Simulation summary

* CaFeO2 (P4/mmm): PET-OMat-S (machine-learned potential) energy of mixing from CaO and FeO in the Fm-3m structure 67.26 meV/atom
* CaFe3O4 (Pm-3m, cubic): DFT-r2SCAN (remark: doubtful: the cell and its end members may not have kept one structure) energy of mixing from CaO and FeO in the Fm-3m structure 111.4 meV/atom